First-principles data

We ran r²SCAN+rVV10 on initially bare Pd(111), after adsorbing 3.8 Cl per nm² (0.79 nm² cell) (remark: from a provisional projection; its electronic state is in doubt; r2SCAN+rVV10's magnetism here may be an artefact) and found that its bond-averaged Cl–Pd ICOHP for added Cl with 3-fold Pd coordination in an fcc hollow is -1.61 eV and its mean chlorine–palladium bond order from ICOBI for added chlorine bound to 3 palladium atoms in a face-centered cubic hollow site is 0.24.